Within HSE06 hybrid DFT, the (010) surface of MgCdZn2S4 [Cm] (5.9 Å film) is found to have a calculated bandgap of 3.66 eV.